According to vdW-DF3-opt1, Mo3SnS5Se3 in P3m1 has a theoretical gap between filled and empty levels of 0.098 eV.
At the GW (G₀W₀@r2SCAN) level, O-site As (site 2 of 7) in triclinic magnesium pyrovanadate in P-1 (7.14% As) shows a theoretical gap between filled and empty levels of 1.924 eV.
According to hybrid DFT (HSE06), Ru-site Fe in cubic RuLa$_{4}$Mg in F-43m (1 in 4) has a theoretical gap between filled and empty levels of 0.000 eV.
According to M06-2X, Se substituting for Cl in Cs2NaUCl6 in Fm-3m (16.7% Se) has a theoretical gap between filled and empty levels of 5.314 eV, a net spin moment of the cell of 2 μB and a largest spin moment on one atom of 2.055 μB.
At the SOGGA level, a neutral missing Br atom (next to 2 Ca and 1 Hg) in monoclinic HgCa$_{2}$Br$_{6}$ in C2/m (27-atom cell) (remark: doubtful) shows a theoretical gap between filled and empty levels of 0.000 eV.
According to hybrid DFT (HSE06), Sb-site Ge (site 4 of 4) in rhombohedral ordered In$_{0.625}$Al$_{0.375}$As$_{0.5}$Sb$_{0.5}$ in R3m (1 in 12) has a theoretical gap between filled and empty levels of 0.000 eV.
At the v2-sregTM level, ZnSb2Te in R3m shows a theoretical gap between filled and empty levels of 0.027 eV.
At the DFT (r2SCAN) level, In-site Mo in CuAu-ordered copper indium sulfide (1 in 8) shows a theoretical gap between filled and empty levels of 0.150 eV.
At the optB88-vdW level, Ag-site Sn (site 1 of 2) in orthorhombic Ag$_{3}$PSe$_{4}$ in Pmn2$_{1}$ (8.33% Sn) shows a theoretical gap between filled and empty levels of 0.000 eV.
At the TASK level, O-site N (next to 2 Mg) in tetragonal Ac$_{2}$MgO$_{4}$ in I4/mmm (1 in 20) shows a theoretical gap between filled and empty levels of 1.315 eV.
According to DFT-PBEsol, a neutral missing Mn atom in trigonal SnMn$_{2}$F$_{6}$ in P-31m (27-atom cell) has a theoretical gap between filled and empty levels of 0.429 eV.
According to hybrid DFT (HSE06), Mo-site Ge in alpha-molybdenum ditelluride (1 in 8) (remark: doubtful: the moment doesn't fit the electron count, so bands are partly filled on this k-mesh) has a theoretical gap between filled and empty levels of 0.000 eV, a net spin moment of the cell of 1 μB and a largest spin moment on one atom of 0.408 μB.
At the DD-r2SCANH level, a neutral Li-on-Tl antisite in Na2LiTlCl6 in R3 (40-atom cell) shows a theoretical gap between filled and empty levels of 4.769 eV.
According to hybrid DFT (HSE06), Al-site Pd in tetragonal Al$_{2}$Ru in I4/mmm (25% Pd) has a theoretical gap between filled and empty levels of 0.000 eV.
At the hybrid DFT (HSE06) level, a neutral Zn self-interstitial in monoclinic ZnCd$_{5}$S$_{2}$Te$_{4}$ in Pm (24-atom cell) (remark: doubtful: the k-points may have missed a band edge, or a crossing of bands) shows a theoretical gap between filled and empty levels of 0.479 eV.
At the DFT (r2SCAN) level, W-site Pt in monoclinic barium tungstate in C2/c (1 in 4) shows a theoretical gap between filled and empty levels of 1.180 eV.
At the BEEF-vdW level, Mn-site Bi in tetragonal AlFe$_{2}$Mn in I4/mmm (1 in 8) shows a theoretical gap between filled and empty levels of 0.059 eV.
According to DFT (LDA), Cu-site Ga (site 1 of 2) in enargite-type copper selenophosphate (1 in 12) has a theoretical gap between filled and empty levels of 0.000 eV.
At the r2SCANh level, a neutral missing As atom (site 2 of 3) in monoclinic Al$_{4}$Ga$_{2}$As$_{3}$Sb$_{3}$ in Pm (24-atom cell) shows a theoretical gap between filled and empty levels of 0.000 eV.
At the revPBE0 level, a neutral missing Br atom (next to 1 Cd and 2 Sn) in monoclinic SnCd$_{2}$Br$_{6}$ in C2/m (36-atom cell) shows a theoretical gap between filled and empty levels of 1.640 eV, a net spin moment of the cell of 1 μB and a largest spin moment on one atom of 0.141 μB.
According to vdW-DF-cx, YSc4AlN6 in Pm has a theoretical gap between filled and empty levels of 0.177 eV.
According to r2SCAN-L, monoclinic Ga$_{3}$In$_{3}$As$_{4}$Sb$_{2}$ in Pm has a theoretical gap between filled and empty levels of 0.000 eV.
At the DFT-PBEsol level, N-site C (next to 2 In and 4 Sc) in tetragonal ordered Sc$_{0.75}$In$_{0.25}$N in I4/mmm (12.5% C) shows a theoretical gap between filled and empty levels of 0.000 eV.
At the DFT-PBEsol level, a neutral missing Sb atom (site 1 of 4) in monoclinic ordered In$_{0.5}$Al$_{0.5}$As$_{0.5}$Sb$_{0.5}$ in Cm (32-atom cell) shows a theoretical gap between filled and empty levels of 0.000 eV.
At the DFT (r2SCAN) level, Bi-site Pb in trirutile-type Bi$_{2}$MgO$_{6}$ (25% Pb) shows a theoretical gap between filled and empty levels of 0.000 eV.
At the revM11 level, S-site P (next to 4 Zn) in rhombohedral Zn$_{2}$HgS$_{2}$Se in R3m (1 in 8) shows a theoretical gap between filled and empty levels of 0.000 eV.
According to DD-RSH-CAM, I-site Te (site 1 of 2) in rhombohedral ordered Rb$_{0.5}$K$_{0.5}$SrI$_{3}$ in R3 (1 in 18) has a theoretical gap between filled and empty levels of 3.001 eV, a net spin moment of the cell of 1 μB and a largest spin moment on one atom of 0.606 μB.
According to hybrid DFT (HSE06), Ga-site In (site 6 of 6) in monoclinic Ga$_{6}$NP$_{2}$As$_{3}$ in Pm (1 in 12) has a theoretical gap between filled and empty levels of 0.075 eV.
According to DFT-PBEsol, Pd-site Lu in orthorhombic palladium diselenide in Pbca (1 in 8) has a theoretical gap between filled and empty levels of 0.000 eV.
At the B3LYP level, a neutral Mo self-interstitial in rhombohedral CrMo$_{2}$VO$_{6}$ in R3 (40-atom cell) (remark: doubtful: the moment doesn't fit the electron count, so bands are partly filled on this k-mesh) shows a theoretical gap between filled and empty levels of 0.000 eV, a net spin moment of the cell of 2.25 μB and a largest spin moment on one atom of 2.304 μB.
According to hybrid DFT (HSE06), Pd-site Pt in orthorhombic PdTiSi in Pnma (1 in 8) has a theoretical gap between filled and empty levels of 0.022 eV.
At the DD-r2SCANH level, a neutral missing Ga atom (site 2 of 2) in monoclinic SnGa$_{2}$Mg$_{3}$O$_{8}$ in Cm (28-atom cell) shows a theoretical gap between filled and empty levels of 3.424 eV, a net spin moment of the cell of 3 μB and a largest spin moment on one atom of 0.861 μB.